hafnon (HfSiO4), silicon-on-hafnium antisite next to a substitutional fluorine impurity at the oxygen site, charge 0, C1 symmetry, local vibrational mode: the only one, mainly a stretch of Si-F, in a phonon gap; PBEsol at r2SCAN's lattice (remark: its lab check passed, but had no case like this); harmonic vibrational frequency: 787 cm^-1
α-cristobalite SiO2(101) with a single-silanol density of 4.9 nm⁻², band of the skeletal bend at N bonded to two C and Si (mixed with the skeletal bend at Si bonded to two C, N and O; rock of CH3 bonded to C; one mode per cell) at the reacting site after the step O-H* + SiMe3(NEt2) → O-SiMe2(NEt2)* + CH4, 1.6 nm² surface cell; DFT-PBEsol (remark: not checked against measurements; the product may have lower forms); IIR per cell (E ⊥ surface): 46 km/mol